PET-OMat-S (machine-learned potential) gives a (1 0 0) slab of orthorhombic Ru$_2$Cr (space group Pnma) (film 5.1 angstroms in thickness) an E$_{surf}$ of 2.73 J/m².

r²SCAN+SOC predicts that monoclinic AlAg$_2$ (space group P2$_1$/m) has a density of states within about 0.2 eV of the Fermi energy of 0.256 states/eV per atom.

hybrid DFT (HSE06) predicts that a (11-20) film of BaAuGe (about 9 Å thick (on the ordered crystal's own axes), with Ca for the outermost Ba) has a density of states within about 0.2 eV of the Fermi energy of 0.677 states/eV per atom.

r²SCAN+rVV10 gives a Ti-for-Ir substitution (Ti$_\text{Ir}$) in tetragonal IrO$_2$ (space group P4$_2$/mnm) (substitution level 1/8) a density of states within about 0.4 eV of the Fermi energy of 0.420 states/eV per atom.

DFT (r2SCAN) predicts that monoclinic SnSi$_3$C (space group Cm) has a unit cell dimension a of 6.434 angstrom, a b lattice parameter of 3.715 angstrom and a lattice parameter c of 15.68 angstrom.

hybrid DFT (HSE06) gives an In-for-Mg substitution (In$_\text{Mg}$) in tetragonal Pd$_9$HfMg$_2$ (space group P4/mmm) (substitution level 1/4) a ΔE$_{sub}$ of -0.24 eV.

HISS gives Co substituting for Ru in Ba2LaRuO6 (space group P-1) (1 in 4) (remark: not the ground state) a computed E$_{LUMO}$ − E$_{HOMO}$ of 1.986 eV, a M$_{tot}$ per cell of 11 Bohr magnetons and a largest local magnetic moment (spin contribution) of 2.105 Bohr magnetons.

rSCAN gives an In-for-vanadium substitution (In$_\text{V}$) (site 1 of 2) in hexagonal GaV$_4$SiN$_2$ (space group P-6m2) (substitution level 1/16) a density of states within about 0.4 eV of the Fermi energy of 0.704 states/eV per atom.

hybrid DFT (HSE06) gives a Te-for-Se substitution (Te$_\text{Se}$) (site 1 of 2) in monoclinic Pb$_8$S$_5$Se$_3$ (space group P2/m) (substitution level 1/6) (remark: doubtful: it includes the strain energy of another functional's geometry) a ΔE$_{sub}$ of 0.54 eV.

N12 predicts that Ge substituting for In (site 4 of 4) in In6NP5 (space group Pmm2) (1 in 12) (remark: doubtful: it includes the strain energy of another functional's geometry) has a ΔE$_{sub}$ of 0.56 eV.

HSE12s gives the (010) surface of InGa4As5 (space group Cm) (6.1 Å film) a computed minimum vertical band gap of 1.308 eV. In the lab, Ga0.8In0.2As (alloy, F-43m) shows a band gap of 1.13 eV (film, 300 K, direct, epitaxial single crystal on (100) GaAs, n = 1e17 to 1e18 cm-3, electroreflectance).

DFT-PBEsol gives Ta substituting for Zr in ScZrBi (space group I4/mmm) (1 in 10) a ΔE$_{sub}$ of 0.91 eV.

DFT (r2SCAN) gives a (0 1 0) slab of monoclinic Zn$_2$Ni$_4$Y$_2$La (space group C2/m) (film 4.1 angstroms in thickness) an E$_{surf}$ of 1.34 J/m².

DFT (r2SCAN) predicts that an Ir-for-Pd substitution (Ir$_\text{Pd}$) in pyrite-type PdN$_2$ (space group Pa-3) (substitution level 1/16) has a unit cell dimension a of 4.957 angstrom, a ⟨d$_{NN}$⟩ (dopant site, 6-fold coordination) of 2.099 angstrom and a ΔV$_{atom}$/V$_{atom}$ of -3.456 %.

LAK predicts that monoclinic WMo$_2$ReB$_8$ (space group Pm) has a density of states within about 0.4 eV of the Fermi energy of 0.236 states/eV per atom.

optPBE-vdW predicts that a (3 1 1) slab of cubic NiSi$_2$ (space group Fm-3m) (film 19.5 angstroms in thickness) has a computed energy band gap of 0.00 eV.

DFT (r2SCAN) predicts that a Sb-for-Mg substitution (Sb$_\text{Mg}$) in tetragonal HgCdMg$_2$Se$_4$ (space group I-42m) (dopant: Sb, 25%) has a computed E$_{LUMO}$ − E$_{HOMO}$ of 0.000 eV.

DFT (r2SCAN) gives orthorhombic Zn$_3$MgS$_2$Se$_2$ (space group Pmm2) a directionally averaged hole effective mass (harmonic mean) of 0.454 mₑ.

DFT-PBEsol gives rhombohedral CuAg$_6$ (space group R-3) an enthalpy of formation of 0.05 eV per atom.

MACE-MPA-0 (machine-learned potential) predicts that a (0 0 1) slab of tetragonal Au$_8$Rh (space group I4/mmm) (film 8.1 angstroms in thickness) has an E$_{surf}$ of 1.01 J/m².

DFT-PBEsol gives monoclinic TaTiO$_4$ (space group P2/c) a volume per atom of 11.0 Å³ per atom.

DFT (r2SCAN) predicts that a neutral Pt vacancy in Mg3Pt2Au (space group P4/mmm) (54-atom cell) has a density of states within about 0.4 eV of the Fermi energy of 0.249 states/eV per atom.

DFT-PBEsol gives CsK2InBr4 (space group I4/mmm) a CBM effective mass of 0.47 mₑ.

hybrid DFT (HSE06) gives neutral Bi on the As site (Bi$_\text{As}$) in monoclinic Sc$_4$PAsBi$_2$ (space group P2/m) (calculated in a cell of 32 atoms) a density of states within about 0.4 eV of the Fermi energy of 0.194 states/eV per atom.

DFT (r2SCAN) gives rhombohedral Sc$_8$C$_4$N (space group R-3m) a unit cell dimension a of 6.629 angstrom and a lattice parameter c of 16.22 angstrom.

B1WC predicts that the neutral Fe self-interstitial (Fe$_\text{i}$) in trigonal FeMgRb$_2$H$_6$ (space group P-3m1) (calculated in a cell of 60 atoms) has a computed maximum gap around the Fermi energy of 1.239 eV, a M$_{tot}$ per cell of 3.992 Bohr magnetons and a largest local magnetic moment (spin contribution) of 2.768 Bohr magnetons.

r²SCAN+SOC gives tetragonal Al$_5$Ta$_4$ (space group I4/mmm) a volume per atom of 16.3 Å³ per atom.

DFT (r2SCAN) gives a sheet of GaIn$_3$Te$_2$Se$_2$ (remark: doubtful) an ionisation energy of 5.87 eV.

DFT-PBEsol predicts that the (100) surface of GdNiO3 (space group Pnma) (5.5 Å film) has an E$_{surf}$ of 1.25 J/m².

DFT (LDA) predicts that a S-for-B substitution (S$_\text{B}$) in tetragonal Mn$_2$B (space group I4/mcm) (substitution level 1/8) (remark: doubtful: it includes the strain energy of another functional's geometry) has a ΔE$_{sub}$ of 1.32 eV.

HSEsol+SOC predicts that the (100) surface of stannite Cu2HgGeTe4 (space group I-42m) (6.1 Å film) has a conduction band minimum below the vacuum level of 4.42 eV.

DFT (LDA) gives monoclinic Al$_6$P$_4$AsSb (space group Pm) a computed maximum gap around the Fermi energy of 0.578 eV and a computed E$_{LUMO}$ − E$_{HOMO}$ of 0.578 eV.